r²SCAN+rVV10 run on polar o-Hf0.5Zr0.5O2 with 12.5% of the cations replaced by Gd and 3.12% of the O sites left vacant as compensation, film constrained in plane to the (111) net of the polar phase, biaxially strained by -2%, own lowest-energy orientation, alloy modeled by one Hf14Zr14Gd4O62 SQS (remark: not checked against measurements) finished: shortest pseudocubic lattice parameter = 5.074 Å, intermediate-length cell edge in the pseudocubic setting = 5.111 Å, longest pseudocubic lattice parameter = 5.222 Å
RPBE ΔSCF on r²SCAN+rVV10 geometries run on clean (010) face of orthorhombic NiSi (Pnma, shortest axis b), C atom (bonded to H and 2 C, and to Ni of the surface) of intact adsorbed pyrrole, coverage 0.89 × 10¹⁴ cm⁻² (remark: its lab check passed, but had no case like this; the thin slab distorts; the surface is metastable, as it has a lower form) finished: C 1s core-level binding energy relative to EF (calibrated against one experimental peak) = 284.59 eV
r²SCAN+rVV10 run on Ta_4 on clean rutile TiO2(110), unreacted with the surface (remark: this method missed its lab check; rests on an intact structure that is metastable against reacting with the surface; depends on the slab's thickness) finished: E_upright/heaped − E_flat = 2.33 eV
DFT (r2SCAN) run on N_O near the SiO2/Al0.25Ga0.75N heterointerface on the polar faces, interface 2 between Al0.25Ga0.75N (N face, (000-1)) and amorphous SiO2, 5.5 Å into the SiO2, 2 Si nearest neighbours (remark: one site in one model; its depth differs with its charge; the same calculation in HSE06 missed its lab check) finished: effective correlation energy U for defect charge q = 0 = 0.48 eV